Calculations on C14H16N2Se6 (space group #2) (at 4 GPa) with HISS yield a conduction-band effective mass of 1.31 m0.
With DFT (PBEsol), we obtain for CaTiN2 (space group Pmmn) a Hill shear modulus of 60.94 GPa, an E_VRH of 158.0 GPa, a ν_VRH of 0.296, a longitudinal wave velocity of the polycrystalline aggregate of 7.575 km/s and a transverse elastic wave velocity in the polycrystal of 4.074 km/s.